compound; space group; case; method; ¹⁷O principal hyperfine coupling constant (smallest in magnitude) [MHz]; oxygen-17 hyperfine interaction tensor eigenvalue with the middle absolute value [MHz]; principal component of A(¹⁷O) with the largest absolute value [MHz]; A_iso^core(¹⁷O) [MHz]
alpha-Al2O3; R-3c; Tc on Al's site, charge +2, spin 1, about C1 symmetry, nucleus: O with 3 Al at 1.88 to 2.04 Å and 1 Tc at 1.93 Å, 1.93 Å from the atom with the most spin; HSE06 hybrid DFT; -6.83; 7.09; -11.6; 7.37